According to EV93, the (100) surface of In2STe2 in Imm2 (6.5 Å film) has an E_vac − E_VBM of 5.36 eV.